Calculated properties

Calculations on hexagonal Re2N in #194 with TM yield a volume of 11 Å³ per atom.
With GGA-PBEsol, we obtain for SnGe3C2 in P3m1 (at 5 GPa) (remark: without LO-TO splitting) a top optical phonon of 667 cm⁻¹.
With r²SCAN, we obtain for NbMoSi2 in Imm2 (on the lattice of NbMoAs2) a resistivity at 300 K of 56 μΩ cm.
Calculations on tetragonal RbNa2TaSe4 in #121 with PET-OMat-S (machine-learned potential) yield a lowest optical phonon at the zone centre (negative if imaginary) of 50.04 cm⁻¹.